{"formula": "RuO2", "sg": "P42/mnm", "case": "H trapped at a vacancy of Ru, H next to 1 O, including the vacancy's formation, H taken from H2 gas, removed Ru referred to the pure element", "xc": "DFT (r2SCAN)", "remark": "not checked against measurements; run without spin, though r2SCAN would give the crystal moments", "solution energy E_sol excluding zero-point energy [eV]": 2.22}
{"formula": "GaN (P63mc) with Ge on 6.25% of the N sites (2.7×10²¹ cm⁻³)", "case": "periodic array of neutral dopants, at the undoped r2SCAN lattice, no spin-orbit coupling", "xc": "TASK on r²SCAN geometries", "remark": "not checked against measurements; the valence band edge is ill-defined", "ΔE on doping, lowest split VBM level (majority spin) [eV]": -0.159, "spectral weight of the lowest level of the split valence band edge (majority spin) [%]": 65, "ΔE on doping, 2nd-lowest split VBM level (majority spin) [eV]": 2.009, "spectral weight of the second-lowest majority-spin level derived from the valence-band edge [%]": 20}
{"formula": "bond-breaking step Si2H6* → SiH3SiH2* + H* on silicon-precovered iridium (111), 7.8 Si nm⁻²", "case": "1.03 nm² surface supercell", "xc": "rev-vdW-DF2", "remark": "not checked against measurements", "surface reaction energy ΔE, each adsorbate in its own cell [eV]": -1.08}
{"formula": "pristine W(110) compared to a-SiO2 with a surface OH density of 4.1 per nm²", "case": "initial uptake of tetrakis(ethylmethylamido)hafnium after the inhibitor butanal (100 Pa; a layer with a one-molecule gap in each cell wherever it stays), precursor gas at 10 Pa", "xc": "transition-state theory on optB88-vdW//r²SCAN+rVV10 (no better than guessing on published processes)", "remark": "r2SCAN+rVV10 missed its lab check on sticking probabilities; first steps on ideal surfaces, not a film's selectivity; one patch of a glass that a learned potential made; the slab has a lower form; this approach missed its lab check on selectivity; uptake on SiO2 may be too high; uptake on W(110) may be too high", "decadic logarithm of the uptake rate ratio r(W(110))/r(SiO2) at 150 °C": -4.4, "decadic logarithm of the uptake rate ratio r(W(110))/r(SiO2) at 250 °C": -5.7, "decadic logarithm of the uptake rate ratio r(W(110))/r(SiO2) at 350 °C": -6.5}
{"formula": "monoclinic hafnium oxide", "sg": "P21/c", "case": "Mo-for-Hf substitution, spin magnetic moments of 2 and 1 μB in charge states -2 and -3, respectively", "xc": "HISS", "remark": "one charge is never the lowest (negative U); one charge would lose its carrier to a band; the host also self-traps holes; such values missed their lab check", "spectral width of the emission at T = 0 K (h⁺ capture, initial q = -3) [eV]": 0.48}
{"formula": "sapphire (alumina)", "case": "C-N pair (C_Al–N_O), charge +1, spin 1/2, about C1 symmetry, nucleus: C with 2 O at 1.31 Å and 1 N at 1.33 Å, part of the defect, 1.33 Å from the atom with the most spin", "xc": "hybrid DFT (HSE06)", "remark": "this charge is never the stable one", "¹³C hyperfine A-tensor eigenvalue closest to zero [MHz]": -21.8, "principal ¹³C hyperfine coupling constant of intermediate magnitude [MHz]": -26.9, "¹³C hyperfine tensor eigenvalue with the largest absolute value [MHz]": -29.6, "core spin-polarisation contribution to the ¹³C Fermi contact term [MHz]": 0.59}
{"formula": "rhenium at the coincidence-lattice interface of molybdenum (110) with the tantalum-terminated (0001) face of WC-type TaN", "case": "area per solute 1.05 nm², supercell with 15:14 surface cells, rotation angle 0.4°, in-plane strains in TaN of 1.4% and -0.7%", "xc": "DFT (r2SCAN)", "remark": "not checked against measurements; an idealized interface, with no sites tried inside the TaN", "solute segregation energy to the lowest-energy site from a substitutional site in bulk Mo (negative if bound) [eV]": -0.28}
{"formula": "amorphous InGaZnO4 generated with a cooling rate of 270 K/ps", "case": "O atom (bonded to 2 In and 1 Ga; 2.64 Å from the defect) at an O vacancy (charge 0; the missing O was bonded to 2 In, 1 Ga and 1 Zn; nearest metals Ga at 1.6 Å, In at 1.9 Å, Zn at 2.0 Å, In at 2.3 Å and In at 3.6 Å)", "xc": "DFT (r2SCAN)", "remark": "such values missed their lab check; a learned potential made the glass", "NQCC C_Q for ¹⁷O [MHz]": 6.36, "EFG asymmetry parameter η": 0.36}
{"formula": "gas-phase reaction SbH2(NEt2) → SbH2 + NEt2", "xc": "a collision-limit estimate on CCSD(T)//PBE0-D3(BJ)", "remark": "not checked against measurements", "log10 of the upper-bound first-order rate constant (s⁻¹) in the high-pressure limit at 200 °C": -3.7, "log10 of the upper-bound first-order rate constant (s⁻¹) in the high-pressure limit at 300 °C": 0.2, "log10 of the upper-bound first-order rate constant (s⁻¹) in the high-pressure limit at 400 °C": 2.9}
{"formula": "AlMe2Cl adsorbed on bare wurtzite ZnO(10-10)", "case": "0.75 intact molecules per nm²", "xc": "RPBE-D3//r²SCAN+rVV10", "remark": "not checked against measurements; counts from the monomer, though the vapour can be largely dimers; at best metastable, as a reacted form is lower in r2SCAN+rVV10", "ΔE_ads (negative means binding) [eV]": -2.67}
{"formula": "zinc-blende aluminum phosphide", "sg": "F-43m", "case": "Si-for-P substitution, under the most favourable growth conditions for the dopant, Δμ_Si = 0 eV and Δμ_P = -1.49 eV relative to the elemental phases", "xc": "r²SCAN with HSE06 band edges + a polaron self-interaction correction", "remark": "not checked against measurements", "E_f(q = 0, EF = E_VBM) [eV]": 1.55}
{"formula": "the reaction Ir(C2H4)F5* → IrF5* + C2H4* on Al/Ir-terminated IrAl(110)", "xc": "optB88-vdW//rev-vdW-DF2", "remark": "this method puts whole depositions too far uphill", "surface reaction energy ΔE, each adsorbate in its own cell [eV]": -1.10}
{"formula": "gas-phase dissociative ionization e⁻ + Hf(NH2)(NMe2)2 → Hf(NH2)(NMe2) + NMe2⁺ + 2 e⁻", "xc": "ωB97M-V//ωB97X-D3(BJ)", "remark": "not checked against measurements; a ground state's spin is unsure; the ion is taken intact, though it has a lower isomer", "thermodynamic energy threshold E_thr at 0 K [eV]": 12.51}
{"formula": "gas-phase reaction TeEt2 + HF → TeEtF + C2H6", "xc": "r²SCAN-D4//PBE0-D3(BJ)", "remark": "not checked against measurements; the barrier from the reactants' complex may be much higher", "enthalpy of activation at 298 K (one step, relative to separated reactants) [kJ/mol]": 186.9}
{"formula": "reaction of [Hf(OH)4(H2O)2] with C2H4O3 in water to give [Hf(C2H2O3)(OH)2(H2O)3] and H2O", "case": "ligand, in any protonation state: glycolate", "xc": "LC-ωPBE-D3(BJ)/SMD//B3LYP-D4 with no outer waters", "remark": "not checked against measurements, and ωB97M-V/SMD's mean absolute error on binding constants is 8.1 log units", "logarithmic equilibrium constant log K at 25 °C": 5.3}
{"formula": "2H-tungsten diselenide", "sg": "P63/mmc", "case": "Cl-O pair (Cl_Se–O_Se), 2H polytype, at the measured lattice, charge +1, atom: O with 3 W at 2.06 to 2.07 Å, part of the defect", "xc": "HSE06 ΔSCF on r²SCAN geometries", "remark": "such values missed their lab check", "O 1s core-level shift with respect to O_Se in the 0 charge state [eV]": 0.61}
{"formula": "t-phase Hf0.5Zr0.5O2 (P42/nmc) with 18.8% Bi (cation-site basis) and 4.69% compensating O vacancies (O-site basis)", "case": "cell and ions relaxed to zero stress, single Hf13Zr13Bi6O61 SQS cell", "xc": "DFT-PBEsol", "remark": "the same calculation in r2SCAN+rVV10 missed its lab check; the tetragonal cell is distorted, and is tetragonal only on average", "ΔE relative to the polar Pca2_1 phase [meV per formula unit]": -23.7}
{"formula": "non-polar orthorhombic (Pbcn) HfO2 with Y on 6.25% of the cation sites and compensating vacancies on 1.56% of the O sites, with the dopants filling adjacent cation planes in turn, normal to the polar phase's b axis", "case": "fully relaxed Hf30Y2O63 supercell", "xc": "r²SCAN+rVV10", "average AIM (Bader) charge of Y [e]": 2.25, "average AIM (Bader) charge of Hf [e]": 2.73, "average AIM (Bader) charge of O [e]": -1.37}
{"formula": "gaseous SnMe2Et", "case": "name: ethyldimethyltin", "xc": "ωB97M-V without VV10//ωB97X-D3(BJ)", "remark": "not checked against measurements", "isotropic static electronic polarizability [Å³]": 14.7}
{"formula": "cubic SrTiO3", "sg": "Pm-3m", "case": "interstitial Co", "xc": "DFT (r2SCAN)", "remark": "a lower state may be missing", "number of unpaired electrons in the +4 charge state": 3, "number of unpaired electrons in the +3 charge state": 2, "number of unpaired electrons in the +2 charge state": 1, "number of unpaired electrons in the +1 charge state": 0.0, "m_loc(Co), q = +4, PAW-sphere projection [μ_B]": 1.86, "m_loc(Co), q = +3, PAW-sphere projection [μ_B]": 1.66}
{"formula": "H-terminated Si(111) with one H per top-layer Si atom", "case": "etch step (*Si)GeHF2 → *SiH + GeF2(g) (GeF2 leaving), surface unit cell of 1.15 nm²", "xc": "HSE06-D3(BJ)//r²SCAN+rVV10", "remark": "r2SCAN+rVV10 missed its lab check on barriers", "activation energy barrier [eV]": 1.92, "barrier for the reverse step, starting from the adsorbed products [eV]": 1.47}
{"formula": "trigonally bonded (sp²) a-BN", "case": "reaction B-N + H2 → B-H + H-N of one molecule with one B-N bond, for one representative 1.45 Å B–N bond, attacked B coordinated by 3 N, leaving N by 3 B, at 116° and 130° to the breaking bond", "xc": "PBE0-D3(BJ) on r²SCAN+rVV10 geometries", "remark": "the glass is a bond-switching model; the attacked bond doesn't fully break", "computed zone-centre energy gap of the cell at the reaction's saddle point [eV]": 4.24, "computed band gap Eg of the simulation cell (Γ point, product) [eV]": 4.22}
{"formula": "free-standing (111)-cut slab of CaF₂-type CeO2 (Fm-3m) containing 5 cation planes", "case": "NH3 coverage of 1 per 51 Å² on each side", "xc": "r²SCAN on r²SCAN+rVV10 geometries", "remark": "not checked against measurements", "surface energy (mean of both faces, relative to the crystal and free NH3 at 0 K) [J m⁻²]": 0.65, "energy relative to the bulk cubic (fluorite, Fm-3m) phase and free NH3 at 0 K [meV per cation]": 208.2, "E_ads per NH3 on the clean slab (negative if exothermic) [eV]": -0.602}
{"formula": "CHC(O)O(ads) → CO2(ads) + CH(ads) on Rh(111)", "xc": "harmonic transition-state theory on r²SCAN+rVV10//rev-vdW-DF2", "remark": "the same calculation in rev-vdW-DF2 missed its lab check on barriers; the slab's lower magnetic state isn't used", "log10 of the forward rate coefficient in s⁻¹ at 200 °C": 9.7, "log10 of the forward rate coefficient in s⁻¹ at 300 °C": 10.3, "log10 of the forward rate coefficient in s⁻¹ at 400 °C": 10.7, "base-10 logarithm of the per-site reverse rate constant in s⁻¹ at 300 °C and unit coverages": 1.9}
{"formula": "HfO2 (polar orthorhombic, Pca2_1) co-doped with La on 12.5% and Ge on 6.25% of cation sites, with charge-compensating vacancies on 3.12% of the O sublattice", "case": "cell and ions relaxed to zero stress, single Hf26La4Ge2O62 SQS cell", "xc": "r²SCAN+rVV10", "remark": "the polar phase is strongly distorted", "average AIM (Bader) charge of La [e]": 2.15, "average AIM (Bader) charge of Hf [e]": 2.72, "average AIM (Bader) charge of Ge [e]": 2.50, "average AIM (Bader) charge of O [e]": -1.36}
{"formula": "α-TeO2", "sg": "P41212", "case": "interstitial Cu", "xc": "DD-RSH-CAM", "remark": "a lower state may be missing; this method missed its lab check", "q_min (lowest stable charge state) [e]": -1}
{"formula": "O interstitial in amorphous In-Ga-O (In:Ga = 2:1)", "case": "incorporated as peroxide when the defect charge is 0, one O forming bonds of 2.15 and 2.15 Å to In, the other of 1.93 Å to Ga and 2.30 Å to In", "xc": "HSE06 (relaxed in HSE06)", "remark": "a learned potential made the glass; not checked against measurements, and a related check on crystals missed; one site in one model", "(0/−) level's depth below the conduction band minimum [eV]": -0.02, "(−/2−) level's depth below the conduction band minimum [eV]": 1.10, "(0/2−) level relative to the valence band maximum [eV]": 2.04, "(0/−) level relative to the valence band maximum [eV]": 2.60, "(−/2−) level relative to the valence band maximum [eV]": 1.49}
{"formula": "the gas-phase dissociative electron attachment e⁻ + MoCl4(NCMe) → MoCl4⁻ + MeCN", "case": "NCMe: acetonitrile", "xc": "r²SCAN-D4//ωB97X-D3(BJ)", "remark": "not checked against measurements", "thermodynamic energy threshold E_thr at 0 K [eV]": -1.71}
{"formula": "loss of one H atom from adsorbed AlH(CH3)2F to the surface, forming Al(CH3)2F* and H*, on Al-terminated Al3Ti(110)", "xc": "rev-vdW-DF2", "r(Al···H) of the scissile bond in the transition structure [Å]": 2.06, "imaginary frequency of the transition state (magnitude, rigid slab) [cm⁻¹]": 178, "net Bader charge of the adsorbate at the transition state [e]": -1.60, "ΔE_ZPE‡ for the forward reaction [eV]": -0.06}
{"formula": "Rh_5 on clean TiN(100)", "case": "most stable configuration found, no reaction with the surface", "xc": "DFT-PBEsol", "remark": "the same calculation in r2SCAN+rVV10 missed its lab check", "cluster binding energy per atom vs. separated adatoms on the surface (positive = bound) [eV]": 0.87, "ΔE for detaching one adatom to infinite separation on the surface [eV]": 1.78, "formation energy per metal atom (reference: bulk metal) [eV]": 1.28, "E_bind per atom, free-atom reference (positive = stable) [eV]": 5.39, "splitting energy into 3-atom + 2-atom adsorbed clusters [eV]": 1.98}
{"formula": "a-SiO2 (4.1 OH/nm²)", "case": "reaction O-H* + RuCpEt(CO)2 → O-Ru(C5H5)(CO)2* + C2H6 (RuCpEt(CO)2 = dicarbonyl(cyclopentadienyl)(ethyl)ruthenium), 10 Pa gas pressure, 1.45 nm² cell", "xc": "transition-state theory on rev-vdW-DF2//r²SCAN+rVV10", "remark": "this method missed its lab check on sticking probabilities; an approximate top, which may be no true saddle; one patch of a glass that a learned potential made; the slab has a lower form", "common logarithm of the net per-site reaction rate in s⁻¹ at 150 °C, competition from other reactions ignored": -2.5, "common logarithm of the net per-site reaction rate in s⁻¹ at 250 °C, competition from other reactions ignored": -2.2, "common logarithm of the net per-site reaction rate in s⁻¹ at 350 °C, competition from other reactions ignored": -2.0, "common logarithm of the net per-site reaction rate in s⁻¹ at 450 °C, competition from other reactions ignored": -1.9}
{"formula": "gas-phase reaction Al(OiPr)3 + NH3 → Al(NH2)(OiPr)2 + iPrOH", "xc": "PBE0-D3(BJ)", "remark": "not checked against measurements; the saddle lies below the separated products; the reactants first form a complex; the barrier from the reactants' complex may be much higher", "enthalpy of activation at 298 K (one step, relative to separated reactants) [kJ/mol]": -43.0, "entropy of activation at 298 K and 1 bar (elementary step, from separated reactants) [J/(mol K)]": -153}